First-principles data

| Formula | System | Method | Remark | Result |
|---|---|---|---|---|
| amorphous InGaZnO4 of low density (4.75 g/cm³) | In atom (with a share of the trapped electrons; neighbours O at 2.17, 2.20 and 2.20 Å; nearest metal Zn at 2.54 Å; 2.87 Å from the defect) at an O vacancy (charge 0; the missing O was bonded to 2 In, 1 Ga and 1 Zn; nearest metals Ga at 2.0 Å, Zn at 2.5 Å, In at 2.6 Å, In at 2.9 Å and Zn at 3.3 Å) | DFT (r2SCAN) | not checked against measurements; a learned potential made the glass; with the core hole its sign may differ | initial-state In 1s binding-energy shift (relative to its element's mean in the defect-free film) 0.21 eV; initial-state In 1s binding-energy shift (relative to the same atom without the defect) -0.14 eV |
| amorphous 1:1:4 indium-gallium-zinc oxide | In atom (bonded to 5 O; to 6 O without the defect; 2.22 Å from the defect) at an O vacancy (charge +2; the missing O was bonded to 1 In, 1 Ga and 1 Zn; nearest metals In at 2.2 Å, Zn at 2.3 Å, Ga at 2.8 Å, Zn at 3.1 Å and Zn at 3.4 Å) | DFT (r2SCAN) | not checked against measurements; a learned potential made the glass; without the cell's charged background, about 0.2 eV higher per unit of positive charge; with the core hole its sign may differ | initial-state In 1s binding-energy shift (relative to its element's mean in the defect-free film) 0.83 eV; initial-state In 1s binding-energy shift (relative to the same atom without the defect) 0.70 eV |
| amorphous 2:1:1 indium-gallium-zinc oxide | In atom (bonded to 5 O and 1 H; to 6 O without the defect; 2.37 Å from the defect) at an O vacancy holding two H (charge +2; as one H on metal and a hydroxyl; the missing O was bonded to 3 In and 1 Zn; nearest metals Zn at 1.8 Å, In at 2.1 Å, In at 2.4 Å, In at 2.4 Å and Ga at 3.8 Å) | DFT (r2SCAN) | not checked against measurements; a learned potential made the glass; without the cell's charged background, about 0.2 eV higher per unit of positive charge; with the core hole its sign may differ | initial-state In 1s binding-energy shift (relative to its element's mean in the defect-free film) 0.52 eV; initial-state In 1s binding-energy shift (relative to the same atom without the defect) 0.81 eV |
| amorphous 3:2:1 indium-gallium-zinc oxide | In atom (bonded to 5 O; 3.88 Å from the defect) at interstitial H (charge -1; as a hydroxyl; nearest metals Ga at 2.3 Å, Zn at 2.5 Å, Ga at 2.6 Å, In at 2.8 Å and In at 2.8 Å) | DFT (r2SCAN) | not checked against measurements; a learned potential made the glass; metals trap two of the electrons, and in HSE06 such forms are almost never as stable as charge +1; includes a lasting rearrangement of the glass; without the cell's charged background, about 0.2 eV higher per unit of positive charge; with the core hole its sign may differ | initial-state In 1s binding-energy shift (relative to its element's mean in the defect-free film) 0.00 eV; initial-state In 1s binding-energy shift (relative to the same atom without the defect) -0.28 eV |
| amorphous In-Ga-Zn oxide (In:Ga:Zn = 1:1:2) | In atom (neighbours O at 2.13, 2.17, 2.18, 2.19, 2.25 and 2.26 Å; nearest metal In at 2.99 Å; 2.72 Å from the defect) at interstitial H (charge +1; as a hydroxyl; nearest metals Zn at 2.5 Å, Zn at 2.6 Å, In at 2.7 Å, In at 2.8 Å and Ga at 2.9 Å) | DFT (r2SCAN) | not checked against measurements; a learned potential made the glass; includes a lasting rearrangement of the glass; without the cell's charged background, about 0.2 eV higher per unit of positive charge; with the core hole its sign may differ | initial-state In 1s binding-energy shift (relative to its element's mean in the defect-free film) 0.18 eV; initial-state In 1s binding-energy shift (relative to the same atom without the defect) 0.26 eV |
| amorphous In2O3 | In atom (bonded to 5 O; 3.91 Å from the defect) at an O vacancy holding two H (charge +2; as one H on metal and a hydroxyl; the missing O was bonded to 4 In; nearest metals In at 2.0 Å, In at 2.1 Å, In at 2.7 Å, In at 2.8 Å and In at 3.8 Å) | DFT (r2SCAN) | not checked against measurements; a learned potential made the glass; without the cell's charged background, about 0.2 eV higher per unit of positive charge; with the core hole its sign may differ | initial-state In 1s binding-energy shift (relative to its element's mean in the defect-free film) -0.13 eV; initial-state In 1s binding-energy shift (relative to the same atom without the defect) 0.05 eV |
| indium zinc oxide (amorphous, 1 In per 5 Zn) | In atom (bonded to 6 O; 3.80 Å from the defect) at an O vacancy (charge +2; the missing O was bonded to 3 In; nearest metals In at 2.1 Å, In at 2.3 Å, In at 2.9 Å, Zn at 2.9 Å and Zn at 3.1 Å) | DFT (r2SCAN) | not checked against measurements; a learned potential made the glass; includes a lasting rearrangement of the glass; without the cell's charged background, about 0.2 eV higher per unit of positive charge; with the core hole its sign may differ | initial-state In 1s binding-energy shift (relative to its element's mean in the defect-free film) -0.50 eV; initial-state In 1s binding-energy shift (relative to the same atom without the defect) -0.23 eV |
| amorphous 4:2:3 indium-gallium-zinc oxide | In atom (bonded to 5 O; to 6 O without the defect; 2.72 Å from the defect) at an O vacancy (charge +2; the missing O was bonded to 2 In, 1 Ga and 1 Zn; nearest metals In at 2.0 Å, Zn at 2.3 Å, Ga at 2.3 Å, In at 2.7 Å and In at 3.4 Å) | DFT (r2SCAN) | not checked against measurements; a learned potential made the glass; the structure isn't a minimum in HSE06; without the cell's charged background, about 0.2 eV higher per unit of positive charge; with the core hole its sign may differ | initial-state In 1s binding-energy shift (relative to its element's mean in the defect-free film) -0.04 eV; initial-state In 1s binding-energy shift (relative to the same atom without the defect) 0.04 eV |
| amorphous 1:3:6 indium-gallium-zinc oxide | In atom (bonded to 5 O; 3.98 Å from the defect) at an O vacancy (charge 0; the missing O was bonded to 4 Zn; nearest metals Zn at 1.6 Å, Zn at 1.7 Å, Zn at 1.8 Å, Zn at 1.9 Å and Zn at 2.7 Å) | DFT (r2SCAN) | not checked against measurements; a learned potential made the glass; with the core hole its sign may differ | initial-state In 1s binding-energy shift (relative to its element's mean in the defect-free film) 0.13 eV; initial-state In 1s binding-energy shift (relative to the same atom without the defect) 0.08 eV |
| amorphous 10:1:1 indium-gallium-zinc oxide | In atom (neighbours O at 2.04, 2.08, 2.23, 2.23, 2.27 and 2.52 Å; nearest metal In at 3.11 Å), pristine, quenched model 3 | DFT (r2SCAN) | not checked against measurements; a learned potential made the glass | initial-state In 1s binding-energy shift (relative to its element's mean in the defect-free film) -0.16 eV |
| indium gallium oxide (amorphous, 3 In per 1 Ga) | In atom (bonded to 6 O; 3.75 Å from the defect) at an O vacancy holding two H (charge 0; as two H on metals; the missing O was bonded to 2 In and 2 Ga; nearest metals Ga at 2.1 Å, In at 2.1 Å, Ga at 2.2 Å, In at 2.5 Å and Ga at 3.3 Å) | DFT (r2SCAN) | not checked against measurements; a learned potential made the glass; with the core hole its sign may differ | initial-state In 1s binding-energy shift (relative to its element's mean in the defect-free film) -0.17 eV; initial-state In 1s binding-energy shift (relative to the same atom without the defect) 0.04 eV |
| amorphous 2:1:3 indium-gallium-zinc oxide | In atom (bonded to 5 O; 3.81 Å from the defect) at interstitial H (charge -1; as a hydroxyl; nearest metals Zn at 2.5 Å, Zn at 2.6 Å, In at 2.7 Å, In at 2.9 Å and Zn at 2.9 Å) | DFT (r2SCAN) | not checked against measurements; a learned potential made the glass; it may ionize in a larger cell; metals trap two of the electrons, and in HSE06 such forms are almost never as stable as charge +1; without the cell's charged background, about 0.2 eV higher per unit of positive charge; with the core hole its sign may differ | initial-state In 1s binding-energy shift (relative to its element's mean in the defect-free film) 0.07 eV; initial-state In 1s binding-energy shift (relative to the same atom without the defect) -0.13 eV |